DFT results

the LaNi2GeN (100) surface (Cmcm) (3.7 Å thick layer) was studied in r2SCAN, where its DOS near EF (about ±0.2 eV) equals 0.565 states/eV per atom.
Within PBEsol, LaYAgAl (F-43m) is found to have a DOS near EF (about ±0.2 eV) of 1.090 states/eV per atom, a Fermi velocity averaged over the Fermi surface of 2.001 10⁵ m/s, a polycrystalline shear modulus in the Voigt-Reuss-Hill approximation of 20.98 GPa, a Hill-averaged Young's modulus of 56.52 GPa, a c11 of 76.42 GPa and a c12 of 53.98 GPa.
Within WC, the Ge11C (100) surface (C2) (4.1 Å thick layer) (remark: doubtful) is found to have a work function of 4.58 eV.
Sn2PtSe6 (C2/m) was studied in r²SCAN+rVV10, where its mean atomic volume equals 24.8 Å^3/atom.
Within LDA, BeGeSb2 (I-42d) (remark: doubtful: it includes the strain energy of another functional's geometry) is found to have a formation energy per atom of 0.07 eV/atom.
A neutral Mg-on-Al antisite (next to 4 Al and 8 Li) in Li3MgAl4 (P-4m2) (32-atom cell) was studied in r²SCAN+D3(BJ) (remark: doubtful), where its DOS near EF (about ±0.4 eV) equals 0.278 states/eV per atom.
the V2Pd5 (001) surface (C2/c) (10.5 Å thick layer) was studied in SevenNet-0 (machine-learned potential), where its γ_surf equals 1.75 J m⁻².
the Sc2TiB6 (10-10) surface (P6/mmm) (4.6 Å thick layer) was studied in TM, where its DOS near EF (about ±0.2 eV) equals 0.385 states/eV per atom.
Within optB86b-vdW, the (101) surface of Hf3Fe2In (P4/mmm) (11.7 Å film) is found to have a DOS near EF (about ±0.2 eV) of 0.890 states/eV per atom.
the Sc5Co2In4 (100) surface (Pbam) (3.7 Å thick layer) was studied in r²SCAN+rVV10, where its γ_surf equals 1.45 J m⁻².
Within r2SCAN, a (110)-oriented slab of CaNbRh2 (thickness t ≈ 9 Å (ordered-cell indices), Sr substitution at the outermost Ca sites) is found to have a DOS near EF (about ±0.2 eV) of 0.714 states/eV per atom.
Within PBEsol, MnAg8 (I4/mmm) is found to have a calculated density of 10.30 g/cm3, a mean NN distance of 2.832 angstrom, a cell parameter a of 8.572 angstrom, a c of 4.029 angstrom and an average distance between Ag and its 12 nearest neighbours of 2.857 angstrom.
Within B3LYP, neutral Al_In (site 2 of 4) in ordered In0.875Al0.125Sb (Amm2) (32-site supercell) is found to have a calculated largest energy gap near the Fermi level of 0.666 eV and a calculated HOMO-LUMO gap of 0.666 eV.
Co_Rh (site 1 of 2) in Ca2Rh4NiB4 (Fmmm) (site fraction 1/12) was studied in PBEsol (remark: doubtful: the average over energy may be far from the value at the Fermi level itself, and can even change the other way), where its DOS near EF (about ±0.4 eV) equals 0.218 states/eV per atom.
AlGaTeSe4 (I-4) was studied in MS-B86bl, where its electron effective mass equals 0.32 m_0.
Within r2SCAN, neutral Mn_Sc in ScMnFeB2 (I-4m2) (25-site supercell) is found to have a DOS near EF (about ±0.4 eV) of 0.450 states/eV per atom, an electron spin polarization in an energy window around EF of -4.37 %, a total magnetization of the cell of 20.54 Bohr magnetons and a largest single-site spin moment (m_max) of 3.679 Bohr magnetons.
Neutral Ir_Au in ScIrAu2 (P4/mmm) (supercell size: 32 atoms, reference: pure elements) was studied in MACE-MPA-0 (machine-learned potential), where its defect formation energy equals 0.00 eV.
Within PET-OMat-S (machine-learned potential), V2Pd (P4/nmm) is found to have a mean atomic volume of 14.1 Å^3/atom.
Within PET-OMat-S (machine-learned potential), Lu3ScHfN4 (Cm) is found to have a polycrystalline shear modulus in the Voigt-Reuss-Hill approximation of 108.8 GPa, a Hill-averaged Young's modulus of 263.1 GPa, a highest Γ-point phonon frequency of the simulation cell of 538.6 cm⁻¹, a mixing enthalpy with respect to I4/m Sc4HfN4 and I4/m Lu4HfN4 of 8.826 meV/atom, a ν (Hill average) of 0.209 and a longitudinal sound velocity vl (polycrystalline) of 5.317 km/s.
Pt substituting for Ag in Ru6IrAg (P4/mmm) (1 in 4) was studied in r²SCAN-L, where its DOS near EF (about ±0.4 eV) equals 1.164 states/eV per atom.
A (001)-oriented slab of Sc3BiTe2 (thickness t ≈ 12 Å (ordered-cell indices), S substitution at the outermost Te sites) was studied in HSE06, where its DOS near EF (about ±0.2 eV) equals 0.621 states/eV per atom.
rock-salt magnesium selenide was studied in HSE06+BSE, where its median energy of optical transitions equals 5.384 eV.
the CoPt2Ni3 (10-10) surface (P-3m1) (9.1 Å thick layer) was studied in r2SCAN, where its work function equals 4.91 eV.
Within MS-PBEl, neutral Vac_Sn in SrPbSn2O6 (Imm2) (supercell size: 30 atoms, reference: pure elements) (remark: doubtful: it includes the strain energy of another functional's geometry) is found to have a defect formation energy of 6.39 eV.